Au3HgTa4Zr4 (I4mm, no. 107) was studied in HSE06, where its formation energy equals -0.28 eV per atom. Zn3Cd3Te5Se (Cm, no. 8) was studied in r2SCAN+rVV10, where its mean electron effective mass equals 0.39 electron masses. Within PBEsol, SiGeC3 (Cm) is found to have a formation energy of 0.77 eV per atom. Co2RuNb (P4/mmm, no. 123) was studied in PBEsol, where its density of states within about 0.2 eV of the Fermi level equals 1.028 states/eV per atom and its mean Fermi velocity equals 3.330 10⁵ m/s. Within WC, CdHg2S3 (P3m1) (remark: doubtful: it includes the strain energy of another functional's geometry) is found to have a formation energy of -0.34 eV per atom. Within PBEsol+SOC, vanadium(IV) selenide (R3m, no. 160) is found to have a net magnetic moment of 0.29 μB per atom. Within AM05, SrPtGa3 (I4mm) is found to have a formation energy of -0.66 eV per atom. Within BEEF-vdW, Sn4SiGe3 (Cm) (remark: doubtful: it includes the strain energy of another functional's geometry) is found to have a formation energy of 0.09 eV per atom.